Calculated properties

rev-vdW-DF2 run on (-111) facet of monoclinic HfO2 hydroxylated to 2.3 terminal and 2.3 bridging OH sites per nm², band of the antisymmetric Mo-O stretch of O bonded to Hf and Mo (the higher in wavenumber of 2 such; 2 modes per cell) at the reacting site after the step O-H* + O-MoO2Cl* → (O)2MoO2* + HCl (earlier: MoO2Cl2 binds at O-H and loses Cl as HCl), 1.3 nm² cell (remark: not checked against measurements; other bonds also changed, which the equation doesn't show; the product may have lower forms) finished: infrared band strength per cell for out-of-plane polarisation = 4.4 km/mol
r2SCAN molecular dynamics run on pristine TiN(100) after an uptake of 11.2 O atoms nm⁻², recoil ejection of Ti from the surface, kick along the outward normal to the Ti atom, which has 1 Ti-N and 4 Ti-O bonds to the surface and lies 0.42 Å below the highest atom, 0.71 nm² cell at 0 K (remark: not checked against measurements; the free atom's calculated spin isn't the real one's) finished: Eth for recoil ejection = 22.5 eV, threshold recoil energy / frozen-atom removal energy = 1.22
PBEsol on HSE06 geometries run on a-Al2O3 on (-201)-oriented β-Ga2O3, O vacancy (charge +2; 1.9 Å into the amorphous Al2O3 from the interface; nearest its centre are O at 1.4 Å, Al at 1.7 Å and O at 1.7 Å) in a stack (remark: atoms' shifts narrowly missed their lab check; one small model of the interface; the glass has partly ordered) finished: defect-induced initial-state O 1s core-level shift for one atom 2.5 Å from the defect center = 0.35 eV, defect-induced initial-state O 1s core-level shift for one atom 2.9 Å from the defect center = 0.49 eV, defect-induced initial-state O 1s core-level shift for one atom 3.1 Å from the defect center = 1.25 eV, defect-induced O 1s core-level binding energy shift (initial-state approximation, single atom at 3.2 Å from the defect centre, lower-valued of 2 groups there) = 0.47 eV, initial-state O 1s BE shift due to the defect for the atom with the higher of 2 distinct values 3.2 Å from its center = 0.55 eV, defect-induced Al 2p core-level binding energy shift (initial-state approximation, single atom at 3.2 Å from the defect centre, lower-valued of 2 groups there) = 0.64 eV
r2SCAN+rVV10 run on Ge(100)-(2×1), with one Cl on each dimer atom, after replacing 4.7 Cl per nm² by F, 1.28 nm² cell finished: no. of broken back bonds (whole cell) = 0
optB88-vdW//rev-vdW-DF2 run on Ir(CH2CHCH2)3(ads) → Ir(CH2CHCH2)2(CH2CHCH)(ads) + H(ads) on Ir(111) at a CO precoverage of 5.6 nm⁻², 1.61 nm² cell (remark: the same calculation in rev-vdW-DF2 missed its lab check on clean surfaces' barriers; the barrier may be too high, as the path starts above the reactants' lowest state) finished: reaction barrier measured from the adsorbed reactant = 0.93 eV
ωB97M-V without VV10//ωB97X-D3(BJ) run on gaseous Se(tBu)2, name: bis(tert-butyl)selenium (remark: not checked against measurements) finished: average static electronic dipole polarizability = 19.5 Å^3
HSE06+rVV10 on r2SCAN+rVV10 geometries run on single Re atom on freestanding 1T-HfSe2 monolayer with one Se vacancy in the top Se layer (remark: the same calculation in r2SCAN+rVV10 missed its lab check) finished: binding energy at the most stable site, relative to the free atom (positive = bound) = 4.59 eV, ETS − E_free atom for penetration through the sheet = -2.97 eV, lowest-energy-site energy with respect to an adatom on the pristine monolayer = -1.21 eV, relative energy of the pass-through transition state (zero: adatom on pristine sheet) = 0.41 eV
PBEsol on r2SCAN+rVV10 geometries run on perovskite-phase BaZrO3 with Sc occupying 1 of the Zr sites and F occupying 1 of the O sites in 8 formula units, lowest arrangement found, stress-free, space group Pm, pseudocubic axes a ≤ b ≤ c (remark: not checked against measurements; its symmetry isn't settled) finished: mean Born effective charge Z*aa of F = -1.32 e, site-averaged b-axis Born effective charge of fluorine = -1.33 e, average c-axis Born charge of fluorine = -2.40 e